We ran DD-PBE0 on HSE06 geometries on the Pt_{Si} defect in 4H-SiC (4H polytype, charge -1, spin 3/2, on the hexagonal site of Si, about C3v symmetry, nucleus: C with 3 Si at 1.84 Å and 1 Pt at 2.07 Å, 2.07 Å from the atom with the most spin, mean of 3 alike) and found that its isotropic ¹³C hyperfine coupling a is 7.36 MHz, its axial ¹³C hyperfine coupling b (A∥ = a + 2b) is 6.39 MHz and its net spin on the atom (in its Voronoi cell) is 0.278 electrons.
We ran harmonic transition-state theory on optB88-vdW//rev-vdW-DF2 on the bond scission of adsorbed CHC(CF₃)O that gives CC(CF₃)O* and H* on iridium (100) (remark: the same calculation in rev-vdW-DF2 missed its lab check on barriers) and found that its log10 of the forward rate constant in s⁻¹ (200 °C) is 3.9, its log10 of the forward rate constant in s⁻¹ (300 °C) is 5.5, its log10 of the forward rate constant in s⁻¹ (400 °C) is 6.7 and its log10 of the backward rate constant in s⁻¹ (300 °C, per site at unit coverages) is 6.7.
We ran hybrid DFT (HSE06) on 12.5 cat% Al-doped polar orthorhombic ZrO₂ (Pca21) with charge-compensating vacancies on 3.12% of the oxygen sites and dopants sequentially filling neighboring cation layers perpendicular to the c axis (Zr₂₈Al₄O₆₂ supercell, cell shape and volume relaxed to zero stress) (remark: the polar phase is strongly distorted) and found that its mean static permittivity (at fixed strain) is 26.2, its static permittivity along the long axis a (at fixed strain) is 20.0, its static permittivity along b (at fixed strain) is 27.6 and its static permittivity along the polar axis c (at fixed strain) is 31.0.
We ran hybrid DFT (HSE06) on the C_{O}–F_{O} center in orthorhombic HfO₂ [Pca2₁] (charge +2, spin 1/2, on the O site with 3 Hf at a mean 2.10 Å and the O site with 3 Hf at a mean 2.10 Å, about C1 symmetry, nucleus: Hf with 7 O at 2.04 to 2.21 Å and 1 C at 2.85 Å, 2.85 Å from the atom with the most spin) (remark: the electron may be partly the host's own; the isotropic part lacks core polarization) and found that its principal ¹⁷⁷Hf hyperfine value (smallest in size) is 5.61 MHz, its principal ¹⁷⁷Hf hyperfine value (middle in size) is 5.94 MHz and its principal ¹⁷⁷Hf hyperfine value (largest in size) is 9.28 MHz.
We ran harmonic transition-state theory on optB88-vdW//rev-vdW-DF2 on the reaction SiF3N(CH3)2* → N(CH3)2* + SiF3* on Si-terminated MnP-type RhSi(011) (axes b < a < c) (remark: the same calculation in rev-vdW-DF2 missed its lab check on barriers) and found that its log10 of the reaction probability per collision from the gas (300 °C) is -0.2.
We ran DD-PBE0 on HSE06 geometries on Ca on Ga's site in beta-Ga2O3 [C2/m] (charge +1, spin 1, on the Ga site with 6 O at a mean 2.00 Å, about C1 symmetry, nucleus: Ga with 4 O at 1.81 to 1.91 Å, 1.91 Å from the atom with the most spin) (remark: the isotropic part lacks core polarization) and found that its isotropic ⁶⁹Ga hyperfine coupling a is -36.2 MHz and its axial ⁶⁹Ga hyperfine coupling b (A∥ = a + 2b) is 0.98 MHz.
When the band of the bend of OH bonded to Si (mixed with the Si-O stretch of OH bonded to Si; the 2nd highest in wavenumber of 3 such; 2 modes per cell) on OH-terminated amorphous SiO₂ (4.1 OH nm⁻²) (in-plane cell area of 1.5 nm²) is calculated with HSE06-D3(BJ) (remark: not checked against measurements; one small patch, and a learned potential made the glass), the infrared intensity (per cell, field normal to the surface) is 260 km/mol.
When an ordered monolayer of the amine C6H7N (R-NH2 → RNH2*, R = phenyl) on bare tetragonal SrTiO3(001), SrO-ended (3.3 molecules per square nanometre, with 1 in the computational cell) is calculated with r2SCAN+rVV10 on rev-vdW-DF2 geometries (remark: not checked against measurements), the reaction energy per molecule (from the uncoated surface and the gas, negative if favourable) is -1.18 eV.
We ran HSE06 on r2SCAN geometries on an In atom (bonded to 6 O at 2.11 to 2.33 Å) in amorphous In-Zn oxide (In:Zn = 2:1) (defect-free, quenched sample 7) (remark: such values missed their lab check, which had only other elements; a learned potential made the glass) and found that its quadrupole coupling C_Q of ¹¹⁵In is 201 MHz.
When La substituting for Nb in amorphous NbN (arithmetic mean over sites) is calculated with PBEsol on r2SCAN geometries (remark: not checked against measurements; a learned potential made the glass), the substitution energy (against bulk La and bulk Nb) is 1.07 eV.
We ran HISS on an O vacancy near the o-HfO₂(100)/a-SiO₂ interface (4.5 Å into the orthorhombic HfO2 from interface 1, at a site bonded to 3 Hf, Fermi level at the VBM of orthorhombic HfO2, against O2 molecules) (remark: one site in one model; a nearby site is lower; a lower state of another sort isn't counted; not checked against measurements) and found that its formation energy (charge +2) is -2.51 eV.
When gaseous Co(CO)2(NO)(py) (name: dicarbonyl(nitrosyl)(pyridine)cobalt) is calculated with binary-encounter-Bethe (BEB) theory on Hartree-Fock orbitals with an ωB97M-V threshold (remark: not checked against measurements; its ionization threshold is unsure; spin-contaminated), the electron-impact ionization rate coefficient (Maxwellian electrons, kT = 2 eV) is 7.6e-16 m³/s, the electron-impact ionization rate coefficient (Maxwellian electrons, kT = 3 eV) is 4.3e-15 m³/s, the electron-impact ionization rate coefficient (Maxwellian electrons, kT = 5 eV) is 2.4e-14 m³/s and the electron-impact ionization rate coefficient (Maxwellian electrons, kT = 10 eV) is 1.2e-13 m³/s.
When solid C10H30O11Si8 (SMILES C[Si]1(C)O[Si]2(C)O[Si]3(C)O[Si](C)(C)O[Si]4(C)O[Si](C)(O2)O[Si](C)(O1)O[Si](C)(O3)O4) (molecular crystal, space group Pnna, 8 formula units per primitive cell) is calculated with r2SCAN+rVV10//rev-vdW-DF2 (remark: the same calculation in rev-vdW-DF2 missed its lab check on differences between like compounds), the static sublimation energy (no vibrations) is 155.7 kJ/mol and the sublimation enthalpy at 298 K (estimated as the static energy minus 2RT) is 150.7 kJ/mol.
We ran PBEsol on r2SCAN geometries on Sb diffusion by exchange with a vacancy in orthorhombic TiSi₂ [Cmcm] (Si-site substitution plus Si vacancy, a < c < b cell convention, element-rich limits at the elemental phases or spontaneous vacancy onset, ignoring other compounds) (remark: the same calculation in r2SCAN missed its lab check; diffusion in real samples may be far faster) and found that its activation energy of diffusion with equilibrium vacancies (Ti-rich) is 0.43 eV and its activation energy of diffusion with equilibrium vacancies (Si-rich) is 1.44 eV.
We ran r2SCAN ΔSCF on r2SCAN+rVV10 geometries on a C atom (bonded to 3 H and N; one of 8 alike) of intact adsorbed Hf(NMe2)4 on amorphous Si₃N₄ slab with 4.3 F/nm² and 4.3 NH/nm² on its surface (surface coverage 0.86 nm⁻²) (remark: its lab check passed, but had no case like this; one small patch, and a learned potential made the glass; the surface is metastable, as it has a lower form) and found that its core-level C 1s binding energy (from the vacuum level of the adsorbate-free surface, calibrated to one measured line) is 290.81 eV.
We ran PBEsol on rescaled r2SCAN geometries on the Arᵢ defect in hexagonal TaN [P6̄2m] (lowest-energy site, Ar coordinated by 4 Ta and 6 N, relative to Ar gas) (remark: not checked against measurements; the small cell strains the interstitial, raising its energy) and found that its solution energy (without zero-point energy) is 12.67 eV and its solution energy (with zero-point energy from r2SCAN) is 12.75 eV.
We ran DFT (r2SCAN) on Hf on La's site next to a vacancy of La in hexagonal La2O3 [P-3m1] (in its lowest form at each charge) (remark: not checked against measurements) and found that its lowest principal value of the elastic dipole (positive if it expands the crystal) (charge -2, Fermi level at the valence band top) is -0.7 eV, its middle principal value of the elastic dipole (positive if it expands the crystal) (charge -2, Fermi level at the valence band top) is 4.2 eV and its highest principal value of the elastic dipole (positive if it expands the crystal) (charge -2, Fermi level at the valence band top) is 5.5 eV.
When an O atom (bonded to 2 In and 2 Zn; 3.27 Å from the defect) at an O vacancy (charge +2; the missing O was bonded to 2 Ga and 2 Zn; nearest metals Ga at 2.1 Å, Zn at 2.2 Å, Zn at 2.3 Å, Ga at 2.4 Å and In at 3.4 Å) in amorphous InGaZnO₄ quenched at 3 K/ps is calculated with DFT (r2SCAN) (remark: such values missed their lab check; a learned potential made the glass; the sign means little, as η is near 1), the quadrupole coupling C_Q of ¹⁷O is -1.88 MHz and the field-gradient asymmetry η is 0.97.
We ran hybrid DFT (HSE06) on the Si_{Zr}–V_{O} center in monoclinic ZrO₂ [P2₁/c] (charge +1, spin 1/2, on the O site with 3 Zr at a mean 2.09 Å, about C1 symmetry, nucleus: Zr with 6 O at 2.03 to 2.29 Å, with the most spin) (remark: hardly checked against measurements for such a metal; this charge is never the stable one; the orbital term is left out, and may be large; the isotropic part lacks core polarization) and found that its axial ⁹¹Zr hyperfine coupling b (A∥ = a + 2b) is -16.0 MHz.
When the Cᵢ defect in zinc-blende GeSi (ordered model, q = +1, S = 1/2, without phonon-carrier scattering, n_def = 1×10²⁰ cm⁻³) is calculated with HSE06 (partly with r2SCAN force constants) + T-matrix and Boltzmann transport (remark: the same calculation in r2SCAN missed its lab check on dopants that give free carriers; leaves out scattering by the defect's spin or reorientation; from a small supercell, whose images affect the defect strongly; the real, disordered material conducts heat much less well), the lattice thermal conductivity at 300 K (free paths limited by boundaries to 20 nm) is 7.96 W/(m K), the lattice thermal conductivity at 300 K (free paths limited by boundaries to 100 nm) is 15.8 W/(m K) and the lattice thermal conductivity at 300 K (free paths limited by boundaries to 1000 nm) is 26.4 W/(m K).
When aqueous-phase scission of the silicon–oxygen bond in SiF₃-OSiH₃ (a molecular model for SiO₂) by the F⁻ ion (microsolvated with 1 extra H2O, 1 mol·L⁻¹ etchant, associative (via adduct)) is calculated with r2SCAN-D4/SMD//B3LYP-D4 (remark: this method missed its lab check; the change with temperature is unreliable; with so few waters the barrier may be far off), the log10 of the Eyring rate per bond in s⁻¹ (80 °C, 1 mol/L of etchant) is 2.6.
We ran DFT (PBEsol) on the band of the O-H stretch of hydrogen-bonded OH bonded to three Mg (the higher in wavenumber of 2 such; one mode per cell) at the reacting site after the step O-H* + Hf(NMe2)4 → O-Hf(NMe2)3* + HNMe2 on MgO(111) covered with bridging OH at 13.1 per square nanometre (in-plane cell area of 0.9 nm²) (remark: such values missed their lab check in r2SCAN+rVV10; the product may have lower forms) and found that its harmonic wavenumber is 3433 cm-1.
When polar orthorhombic Hf₀.₅Zr₀.₅O₂ (Pca2₁) with N on 3.12% of anion sites, charge-compensated by vacancies on 1.56% of O sites (biaxially strained (-2%) (001) film, one Hf₁₆Zr₁₆O₆₁N₂ special quasi-random supercell, monodomain state, direction 1 the long axis and direction 3 the polar axis, with P measured from fluorite) is calculated with r2SCAN+rVV10 (remark: not checked against measurements), the elastic constant C44 is 90 GPa, the elastic constant C55 is 100 GPa and the elastic constant C66 is 140 GPa.
We ran LAK on r2SCAN geometries on a Ga atom (bonded to 4 O; 3.59 Å from the defect) at interstitial H (charge -1; as a hydroxyl; nearest metals Ga at 2.3 Å, Zn at 2.6 Å, Zn at 2.7 Å, Ga at 2.7 Å and Ga at 3.4 Å) in amorphous Ga-Zn oxide (Ga:Zn = 1:5) (remark: such values missed their lab check; a learned potential made the glass; metals trap two of the electrons, and in HSE06 such forms are almost never as stable as charge +1) and found that its quadrupole coupling C_Q of ⁷¹Ga is -17.6 MHz.